DFT results

With r2SCAN+D3(BJ), we obtain for ordered Mo0.75W0.25Te2 [No. 6] a theoretical band gap of 0.00 eV.
With PBEsol, we obtain for a (10-10) film of Nb6CN2 (approximately 9 Å thick, indexed in the ordered unit cell, with W on the outermost Nb sites) a density of states within about 0.2 eV of the Fermi level of 0.658 states/eV per atom.
With SevenNet-0 (machine-learned potential), we obtain for neutral Pt on the Cu site (Pt_Cu) (next to 3 Cu and 5 Pt) in Cu5Pt5Y2 [No. 47] (24 atoms per supercell, pure elements as reference) a formation energy of -0.34 eV.
Calculations on Pd7Mo (100) [No. 139] (7.8-Å-thick slab) with r2SCAN+SOC yield a density of states within about 0.2 eV of the Fermi level of 0.863 states/eV per atom.
Calculations on BiInMg2 [No. 59] with LDA (remark: doubtful: it includes the strain energy of another functional's geometry) yield a formation energy of -0.10 eV/atom.
With r2SCAN+SOC, we obtain for Be at the Si position (Be_Si) in TaSi2 [No. 151] (1 out of 18) a density of states within about 0.4 eV of the Fermi level of 0.259 states/eV per atom.
Calculations on ZnLiRbO2 (110) [No. 12] (12.7-Å-thick slab) with HSE06 yield an ionization energy of 4.08 eV.
With HSE06, we obtain for InZnPS [No. 160] a formation energy of -0.59 eV/atom.